DFT-PBEsol predicts that Mn2CoNi (P2/m) (remark: not the ground state) has a magnetic moment per atom of 1.52 μB/atom.